Calculated properties

Ge2STe (#8), +1.5% equibiaxial strain in (100) by LDA (VWN) => computed E_g (direct) 0.402 eV
PbBrI (#11) by DSH => computed E_g (direct) 3.851 eV
ScAlN2 (C2/m), -1% uniaxial strain along [100] by LAK => computed E_g (direct) 2.436 eV
AlIn3Sb4 (#160) by hybrid DFT (HSE06) => computed E_g (direct) 0.663 eV
SnLiNaF6 (#149), with the lattice vectors of NaLiTiF6 by GW (G0W0 from r2SCAN) => computed E_g (direct) 10.04 eV
Zn4MgSSe4 (#119), ε_[001] = +1%, uniaxial by DD-r2SCANH => computed E_g (direct) 3.187 eV
Ge5Si3 (#215) by SCAN => computed E_g (direct) 0.695 eV
Sb2S2Te (#160) by r2SCAN+SOC => computed E_g (direct) 0.568 eV